First-principles data

Task: estimate the DD-RSH-CAM result for interstitial Fe in ferroelectric LiTaO3 (space group R3c).
Answer: distance from the Fe atom to its nearest neighbour, O (charge +6) 1.91 Å

Q: What does HSE06 give for a Fe$_{\mathrm{Pb}}$ center in tetragonal lead(II) titanate (space group P4mm)?
A: The distance from the Fe atom to its nearest neighbour, O (charge +1) is 1.82 Å, the displacement of the Fe atom from the lattice site (charge +1) is 1.29 Å, the distance from the Fe atom to its nearest neighbour, O (charge 0) is 2.01 Å, the displacement of the Fe atom from the lattice site (charge 0) is 0.91 Å, the distance from the Fe atom to its nearest neighbour, O (charge -2) is 1.99 Å and the displacement of the Fe atom from the lattice site (charge -2) is 1.15 Å.

Q: What does DD-RSH-CAM give for a Fe$_{\mathrm{Zr}}$ center in lead zirconate titanate 50/50 (space group R3m)?
A: The distance from the Fe atom to its nearest neighbour, O (charge -3) is 1.99 Å, the displacement of the Fe atom from the lattice site (charge -3) is 0.05 Å, the distance from the Fe atom to its nearest neighbour, O (charge -4) is 2.03 Å and the displacement of the Fe atom from the lattice site (charge -4) is 0.13 Å.

Task: estimate the DD-RSH-CAM result for Fe on Hf's site in monoclinic HfO2 (space group P21/c) (remark: this charge state isn't settled).
Answer: distance from the Fe atom to its nearest neighbour, O (charge +4) 1.88 Å, displacement of the Fe atom from the lattice site (charge +4) 0.44 Å, distance from the Fe atom to its nearest neighbour, O (charge +2) 1.88 Å, displacement of the Fe atom from the lattice site (charge +2) 0.42 Å, distance from the Fe atom to its nearest neighbour, O (charge 0) 1.99 Å and displacement of the Fe atom from the lattice site (charge 0) 0.13 Å

Task: estimate the HSE06 result for Fe on Li's site in ferroelectric LiNbO3 (space group R3c).
Answer: distance from the Fe atom to its nearest neighbour, O (charge 0) 2.04 Å, displacement of the Fe atom from the lattice site (charge 0) 0.12 Å, distance from the Fe atom to its nearest neighbour, O (charge -1) 2.06 Å and displacement of the Fe atom from the lattice site (charge -1) 0.16 Å